With HISS, we obtain for interstitial-type H defect near the interface of a monoclinic HfO2(001) layer on non-crystalline SiO2 (0.5 Å inside a-SiO2 from interface 2, coordinated by 1 O (q = +1) or 2 Hf (q = -1)) (remark: one site in one model; the same calculation in HSE06 missed its lab check) a thermodynamic transition level ε(+1/-1) referenced to the valence band maximum of monoclinic HfO2 of 4.82 eV.